Computed values

We ran HSE06 with r2SCAN's spin-orbit shift on a WSTe/WSeS heterobilayer and found that its calculated lower sheet's gap is 1.90 eV and its calculated upper sheet's gap is 1.65 eV.
We ran r2SCAN+rVV10 with HSE06 band edges on I-42d ZnGeAs2(110) on Fd-3m Ge(110) and found that its valence offset (film less substrate) is -0.467 eV and its conduction offset (film less substrate) is -0.117 eV.